Computed values

- KO3Br (space group R3m), +4.5% shear strain between [0001] and [11-20]: PBEsol (remark: without LO-TO splitting) maximum zone-center phonon frequency (no LO-TO splitting) 770 cm-1
- PtSe4Sn, 2D sheet, lattice parameters set to SnPtS4 values: PBE electron affinity 4.7 eV
- CoCu2Ni (space group P4mm, no. 99), (001) plane strained biaxially by -3.6%, remaining dimensions unchanged: PBEsol density of states within about 0.2 eV of the Fermi energy 0.694 states/eV per atom, ⟨vF⟩ 3.644 10⁵ m/s, spin polarisation of the electronic states near the Fermi level -42.40 %, largest on-site spin moment 1.452 μB
- cubic perovskite CsCdF3 (space group Pm-3m), +3.6% uniaxial strain along [001], other dimensions held: r²SCAN average electron effective mass 0.43 m_0
- GeCO4 (space group F-43m): r²SCAN E_form -1.0 eV/atom
- As4Cu4Mn5 (space group C2/m, no. 12): PBE V/N 14 Å³ per atom
- C3O8Ti (space group C2/m, no. 12): PBE (remark: doubtful) computed E_gap 0.2 eV
- Al3AsSb2 (space group Cm, no. 8): PBE mh* (harmonic average over directions) 0.192 m_0
- CdCoAl4 (space group Pmma): MACE-MPA-0 (machine-learned potential) G_VRH 31.77 GPa, Hill-averaged Young's modulus 84.37 GPa, Poisson's ratio (Voigt–Reuss–Hill average) 0.328, vL (polycrystal) 5.143 km s⁻¹, S-wave velocity of the polycrystalline material 2.603 km s⁻¹, Debye characteristic temperature from elastic data 341.3 K
- C2GeMn6Zn (space group P4/mmm, no. 123): LDA net spin moment 0.7 μ_B/atom
- F3S5Zn4 (space group Imm2, no. 44), lattice parameters set to Ni4S5F3 values: PBE density of states within about 0.4 eV of the Fermi energy 0.223 states/eV per atom
- Sb2TaNbSe8, sheet: PBEsol computed E_gap 0.0 eV
- PdSi2Ti (space group Pmn21, no. 31), ε_biax = -3% in the (001) plane: PBE density of states within about 0.2 eV of the Fermi energy 0.424 states/eV per atom, strain energy per atom 21.83 meV/atom, mean in-plane normal stress in the tension-positive convention -8.190 GPa
- Ni3Ru3TiW (space group Pmm2, no. 25), ε_biax = +4.5% in the (100) plane: PET-OMat-S (machine-learned potential) strain energy per atom 36.36 meV/atom, mean in-plane normal stress in the tension-positive convention 8.863 GPa
- CrPSe4, 2D sheet, +6% in-plane biaxial strain: PET-OMat-S (machine-learned potential) strain energy per atom 40.94 meV/atom, average in-plane stress (tensile positive) 2.532 N/m
- Ta8C5 (space group R-3m), -1.5% uniaxial strain along [0001]: PBE mean transverse strain ε_trans 0.468 %